Neutral antisite silicon on the germanium sublattice (site 1 of 3) in monoclinic ordered Ge₁.₅Si₁.₅N₄ (Pm) (simulation box of 28 atoms) was studied in PBE, where its computed widest gap near the Fermi level equals 3.432 eV and its computed gap between filled and empty levels equals 3.432 eV. Within r²SCAN, the (010) surface of Hf2CN (C2/m) (4.9 Å film) (remark: doubtful) is found to have a density of states within about 0.2 eV of the Fermi level of 0.385 states/eV per atom. Substitutional tellurium on the bromine site in tetragonal caesium bromide (I4/mmm) (biaxial ε_∥ = -1.5% on (001), doping level 1/16) was studied in PW91 (remark: doubtful: it includes the strain energy of another functional's geometry), where its substitution energy equals 3.21 eV. Within r²SCAN, substitutional tin on the gallium site in tetragonal ordered AgIn₀.₅Ga₀.₅Te₂ (I4̄) (1 out of 5) (remark: doubtful: the moment doesn't fit the electron count, so bands are partly filled on this k-mesh) is found to have a net spin moment of the cell of 0.750 μB and a largest spin moment on one atom of 0.093 μB. MoPtNi (Imm2) was studied in r²SCAN, where its density of states within about 0.4 eV of the Fermi level equals 0.646 states/eV per atom. Within PBEsol, the (001) surface of PdSeS (P21/c) (11.6 Å film) is found to have a work function of 4.77 eV. A neutral tellurium vacancy (site 4 of 6) in triclinic Te₁₁Se (P1) (simulation box of 36 atoms) was studied in PBEsol, where its computed gap between filled and empty levels equals 0.000 eV. The (001) surface of tetragonal barium dioxide (I4/mmm) (13.7 Å thick film) was studied in HSE06@PBE, where its computed smallest direct gap equals 3.994 eV.